Computed values

Q: What does GGA-PBE give for Ir1 Pt1 (100) (space group #12) (4.5 Å film)?
A: The calculated band gap is 0.00 eV.

Q: What does vdW-DF-cx give for a sheet of Sn5S7Se3 (space group Cm) (2 layers) (remark: doubtful)?
A: The ionization energy is 6.15 eV.

Q: What does r²SCAN+SOC give for a neutral P-on-As antisite (site 2 of 3) in Al5 As3 Ga1 N1 P2 (space group #8) (36-atom cell, from the pure elements) (remark: doubtful: it includes the strain energy of another functional's geometry)?
A: The formation energy is -0.27 eV.

Q: What does GGA-PBEsol give for Co1 Rh1 (11-20) (space group #187) (5.2 Å film)?
A: The density of states within about 0.2 eV of the Fermi level is 1.447 states/eV per atom, the spin polarisation near the Fermi level is -38.97 % and the largest spin moment on one atom is 2.020 μB.

Task: estimate the r²SCAN result for As2 Fe3 Pt3 Sb1 (space group #189) (remark: doubtful: it includes the strain energy of another functional's geometry).
Answer: formation energy 0.05 eV per atom

Task: estimate the RPBE result for Hf1 O3 Zn1 (space group #161).
Answer: calculated widest gap near the Fermi level 3.703 eV and calculated gap between filled and empty levels 3.703 eV

Task: estimate the MACE-MPA-0 (machine-learned potential) result for Nb3MoN4 (space group Pmm2).
Answer: shear modulus (Hill average) 163.2 GPa, Young's modulus (Hill average) 431.2 GPa and Poisson's ratio (Hill average) 0.321

Task: estimate the RPBE result for Ga1 In1 N2 (100) (space group #31) (6.7 Å film).
Answer: electron affinity 4.11 eV

Q: What does MACE-MPA-0 (machine-learned potential) give for O1 Se2 Te1 Zn4 (space group #111)?
A: The transverse speed of sound in a polycrystal is 1.872 km/s and the elastic Debye temperature is 226.4 K.

Q: What does PBEsol+D3(BJ) give for Ge1 O4 Sn1 (100) (space group #31) (4.6 Å film)?
A: The electron affinity is 6.65 eV.

Q: What does GGA-PBE give for Ge2SiN4 (space group Fd-3m)?
A: The calculated widest gap near the Fermi level is 1.768 eV and the calculated gap between filled and empty levels is 1.768 eV.

Task: estimate the GFN1-xTB (tight binding) result for a N-for-C substitution in C1 Si7 (space group #215) (1 in 4).
Answer: density of states within about 0.4 eV of the Fermi level 0.216 states/eV per atom